With optB88-vdW+SOC, we obtain for Hf₂TaV₃C₄ (P3̄m1) a net magnetic moment μ of 0.20 μ_B/atom.

Calculations on Cu2RhCo4Ni (P4/mmm) (on the lattice of Ir2RhCo4Ni) with r²SCAN yield a net magnetic moment μ of 1.21 μ_B/atom.

Calculations on V2MnPd9 (P4/mmm) with GGA-PBEsol yield a net magnetic moment μ of 0.47 μ_B/atom.

Calculations on TaRuPt4 (F-43m) with r²SCAN yield a net magnetic moment μ of 0.25 μ_B/atom.